| formula | case | method | remark | Hf 4f7/2 relative binding energy (substrate line set to zero) [eV] |
|---|---|---|---|---|
| hydroxylated monoclinic HfO2(-111), with 2.3 terminal OH and 2.3 bridging OH per nm² | Hf atom (in C13H17HfO; bonded to O and 10 C, and to O of the surface) of the adsorbed product of the step O-H* + Hf(MeCp)2Me(OMe) → O-Hf(MeCp)2(OMe)* + CH4, coverage 0.76 per nm² | HSE06 ΔSCF on r2SCAN+rVV10 geometries | its lab check passed, but had no case like this; the product may have lower forms; less sure for a transition metal in a compound | 0.03 |